Within optB88-vdW//rev-vdW-DF2, the reaction N2H4* → 2 NH2* on Rh(100) (remark: the same calculation in rev-vdW-DF2 missed its lab check) is found to have a reaction barrier measured from the adsorbed reactant of 0.37 eV and an apparent activation barrier, referenced to the gas-phase reactant of -1.29 eV.